Computed values

crystal; symmetry; system; method; remark; result
BaBi2F12; P-1; neutral F vacancy (site 3 of 6), 30-atom cell; rVV10; -; "total magnetic moment per cell 1 μ_B; maximum local spin moment 0.245 μ_B"
HfZrVS6; P312; ultrathin sheet, layer number N = 1; rVV10; -; WF 6.08 eV
(11-20)-oriented BaPd2Ga surface; R-3m; 8.8 Å thin film; HSEsol+SOC; -; WF 3.12 eV
Ba3BiAsS8; P3m1; -; DFT-HSE06; -; ΔHf -1.07 eV/atom
Pt4Pd3Sb; I4/mmm; -; PET-OMat-S (machine-learned potential); -; cell volume per atom 16.1 Å³/atom
Ba2AgO2F; R-3m; -; SevenNet-0+D3(BJ) (machine-learned potential); -; "C44 8.61 GPa; Poisson's ratio from the Hill-averaged bulk and shear moduli 0.407; polycrystalline longitudinal sound velocity 3.338 km s⁻¹; isotropic aggregate VS 1.324 km s⁻¹; elastic-constant Debye temperature TD 156.2 K"
ordered Ta0.5Nb0.5VO3; R3; Ti_V center (site 1 of 2), 1-in-8 replacement; optPBE-vdW; doubtful: it includes the strain energy of another functional's geometry; substitution energy -1.17 eV
TiV2WSi2; Pm; -; DFT-r2SCAN; -; elastic-constant Debye temperature TD 378.2 K
(001)-oriented Ru5Pt4 surface; I4/mmm; 5.7 Å thin film; DFT-r2SCAN; -; "mean NN distance 2.620 Å; film thickness (nucleus to nucleus) 3.744 Å; separation of the closest pair of atoms 2.571 Å"
SrPt4Ga2Al; R-3m; -; DFT-r2SCAN; -; density of states within about 0.4 eV of the Fermi energy 0.351 states/eV per atom
(001)-oriented Nb8Pd surface; Fmmm; 13.7 Å thin film; r²SCAN+SOC; -; WF 4.57 eV
Ga2S2Te; I4_1md; As_Te center, 1-in-6 replacement; DFT-PBEsol; -; "calculated largest energy gap near the Fermi level 1.238 eV; calculated E_gap (HOMO-LUMO) 0.383 eV"
Pb2HfRuO6; I4/m; neutral V_Pb center, 30-atom host supercell; DFT-r2SCAN; -; "density of states within about 0.4 eV of the Fermi energy 0.164 states/eV per atom; near-EF spin polarization -97.64 %; total magnetic moment per cell 8 μ_B; maximum local spin moment 1.592 μ_B"
NaLiPbGeCl6; R3; -; vdW-DF3-opt2; -; ΔHf -1.47 eV/atom
ordered Sn0.125Ge0.875; Pm; neutral V_Ge center (site 11 of 14), 32-atom simulation cell, Ge-rich chemical potentials; DFT-r2SCAN; -; formation enthalpy 2.00 eV
LiMn2Rh3; P4/mmm; -; DFT-r2SCAN; -; "cell length a 3.010 Å; lattice parameter c 8.765 Å; mass per unit volume 8.896 g/cc; mean NN distance 2.569 Å; average distance d_avg from Li to the 14 nearest atoms 2.718 Å"
wolframite-type ScNbO4; -; vanadium substituting for Sc, 1-in-4 replacement; r²SCAN+D3(BJ); -; substitution energy 3.52 eV
ordered Hf0.5Ti0.5S0.5Se1.5; -; ultrathin sheet; DFT (LDA); doubtful; WF 5.80 eV
Gd7RuI12; R-3; -; DFT-PBEsol; -; "C13 6.08 GPa; C33 13.23 GPa; C44 12.23 GPa; Poisson's ratio from the Hill-averaged bulk and shear moduli 0.173"
ZnAs2; I4122; -; DFT-r2SCAN; -; "cell length a 7.652 Å; lattice parameter c 4.404 Å"
Co4PdNi3; C2/m; neutral Ni_Co center (next to 9 Co and 3 Ni), 32-atom host supercell; DFT-r2SCAN; -; "mean outward relaxation of the nearest neighbours around the defect 0.001 Å; maximum host-atom displacement Δr_max 0.022 Å"
MgInSnBi; -; (110) slab, film thickness ~7 Å, plane indexed on the ordered lattice; DFT-PBEsol; -; WF 4.09 eV
RhCu5; C2/m; (010) surface, 7.3 Å film; DFT-PBEsol; -; surface formation energy 1.99 J/m^2
(100)-oriented YRhBi2 surface; P4/nmm; 9.0 Å thin film; DFT-r2SCAN; -; density of states within about 0.2 eV of the Fermi energy 0.399 states/eV per atom